Computed values

Ti₃In (P4/mmm, #123) by DFT (PBEsol) -> ab-plane ρ × λ 10.44 10⁻¹⁶ Ω m², out-of-plane (c-axis) ρλ product 17.43 10⁻¹⁶ Ω m²
NbRu₅ (P-62m, #189) by DFT (PBEsol) -> ab-plane ρ × λ 8.487 10⁻¹⁶ Ω m², out-of-plane (c-axis) ρλ product 5.809 10⁻¹⁶ Ω m², VRH Poisson's ratio 0.272, polycrystalline longitudinal sound velocity 6.669 km/s, shear sound speed (polycrystalline) 3.734 km/s, θD from elastic constants 513.6 K
Sr₂Cu₂InSi (P4mm, #99) by DFT (PBEsol) -> ab-plane ρ × λ 13.24 10⁻¹⁶ Ω m², out-of-plane (c-axis) ρλ product 73.24 10⁻¹⁶ Ω m², polycrystalline longitudinal sound velocity 3.822 km/s
ordered InZr₀.₅Ti₀.₅ (P4mm, #99) by DFT (PBEsol) -> ab-plane ρ × λ 11.13 10⁻¹⁶ Ω m², out-of-plane (c-axis) ρλ product 19.97 10⁻¹⁶ Ω m²
Ca₂AgGa (P4/mmm, #123) by DFT (PBEsol) -> ab-plane ρ × λ 10.27 10⁻¹⁶ Ω m², out-of-plane (c-axis) ρλ product 11.59 10⁻¹⁶ Ω m², VRH Poisson's ratio 0.277, polycrystalline longitudinal sound velocity 4.035 km/s, shear sound speed (polycrystalline) 2.242 km/s, θD from elastic constants 258.4 K
TaAu (P4/mmm, #123), at the lattice parameters of TaPt by DFT (PBEsol) -> ab-plane ρ × λ 5.471 10⁻¹⁶ Ω m², out-of-plane (c-axis) ρλ product 12.99 10⁻¹⁶ Ω m²
Ti₂AuZn (I4/mmm, #139), at the lattice parameters of Ti₂PdZn by DFT (PBEsol) -> ab-plane ρ × λ 5.260 10⁻¹⁶ Ω m², out-of-plane (c-axis) ρλ product 13.18 10⁻¹⁶ Ω m²
Hf₂SbS (R3m, #160) by DFT (r2SCAN) -> ab-plane ρ × λ 12.62 10⁻¹⁶ Ω m², out-of-plane (c-axis) ρλ product 11.67 10⁻¹⁶ Ω m²
Hf2ZnCd (P4/mmm), on the lattice of Hf2ZnIn by DFT (PBEsol) -> ab-plane ρ × λ 6.989 10⁻¹⁶ Ω m²
CaRuCuSi₂ (I-4m2, #119) by DFT (PBEsol) -> ab-plane ρ × λ 11.65 10⁻¹⁶ Ω m², out-of-plane (c-axis) ρλ product 18.19 10⁻¹⁶ Ω m², VRH Poisson's ratio 0.280, polycrystalline longitudinal sound velocity 6.095 km/s, shear sound speed (polycrystalline) 3.367 km/s, θD from elastic constants 443.1 K
SrPtCu (P-6m2, #187) by DFT (r2SCAN) -> ab-plane ρ × λ 13.11 10⁻¹⁶ Ω m², out-of-plane (c-axis) ρλ product 39.76 10⁻¹⁶ Ω m²
NbGe2 (I4/mmm) by DFT (r2SCAN) -> ab-plane ρ × λ 12.61 10⁻¹⁶ Ω m², out-of-plane (c-axis) ρλ product 17.75 10⁻¹⁶ Ω m²
TiMo₃ (P4/mmm, #123) by DFT (PBEsol) -> ab-plane ρ × λ 6.363 10⁻¹⁶ Ω m², out-of-plane (c-axis) ρλ product 6.008 10⁻¹⁶ Ω m², E − E(Immm) 34.84 meV atom⁻¹
PdAuAg (I4mm, #107) by optB88-vdW -> ab-plane ρ × λ 8.814 10⁻¹⁶ Ω m², out-of-plane (c-axis) ρλ product 12.48 10⁻¹⁶ Ω m²
GaSbAs₂ (R-3m, #166), at the lattice parameters of GaAlAs₂ by DFT (r2SCAN) -> ab-plane ρ × λ 9.462 10⁻¹⁶ Ω m², out-of-plane (c-axis) ρλ product 8.555 10⁻¹⁶ Ω m²
Ti₂InS (R3m, #160) by DFT (r2SCAN) -> ab-plane ρ × λ 12.15 10⁻¹⁶ Ω m², out-of-plane (c-axis) ρλ product 33.16 10⁻¹⁶ Ω m²
TiVN (P4/nmm, #129) by DFT (PBEsol) -> ab-plane ρ × λ 9.370 10⁻¹⁶ Ω m², out-of-plane (c-axis) ρλ product 17.63 10⁻¹⁶ Ω m², VRH Poisson's ratio 0.264, polycrystalline longitudinal sound velocity 8.587 km/s, shear sound speed (polycrystalline) 4.865 km/s, θD from elastic constants 729.2 K
In₂SbTe (P4/mmm, #123) by DFT (r2SCAN) -> ab-plane ρ × λ 16.26 10⁻¹⁶ Ω m², out-of-plane (c-axis) ρλ product 18.15 10⁻¹⁶ Ω m²
RhNiAl₂ (P4/mmm, #123) by vdW-DF3-opt1 -> ab-plane ρ × λ 11.69 10⁻¹⁶ Ω m², out-of-plane (c-axis) ρλ product 10.06 10⁻¹⁶ Ω m²
CuSnTe₂ (R-3m, #166) by DFT (r2SCAN) -> ab-plane ρ × λ 19.84 10⁻¹⁶ Ω m², out-of-plane (c-axis) ρλ product 17.72 10⁻¹⁶ Ω m²
RuPt (I41/amd) by DFT (r2SCAN) -> ab-plane ρ × λ 4.864 10⁻¹⁶ Ω m², out-of-plane (c-axis) ρλ product 9.529 10⁻¹⁶ Ω m²
rock-salt ZrN (Fm-3m), +3% uniaxial strain along [111], other dimensions held by DFT (PBEsol) -> ab-plane ρ × λ 6.949 10⁻¹⁶ Ω m², out-of-plane (c-axis) ρλ product 6.942 10⁻¹⁶ Ω m², strain energy per atom 13.92 meV atom⁻¹, uniaxial stress (tension positive) 12.39 GPa
IrRu (R-3m, #166) by DFT (PBEsol) -> ab-plane ρ × λ 3.864 10⁻¹⁶ Ω m², out-of-plane (c-axis) ρλ product 4.349 10⁻¹⁶ Ω m²
HfTiBS (R3m) by r²SCAN+rVV10 -> ab-plane ρ × λ 11.71 10⁻¹⁶ Ω m², out-of-plane (c-axis) ρλ product 45.93 10⁻¹⁶ Ω m²